Calculated properties

Q: What does PBE+D3(BJ) give for As1 Bi1 I1 P1 in P3m1, trigonal?
A: The volume is 26.3 Å³ per atom.

Task: estimate the SevenNet-0+D3(BJ) (machine-learned potential) result for Ge1 O4 Ti1 in P6_3mc, hexagonal.
Answer: volume 22.9 Å³ per atom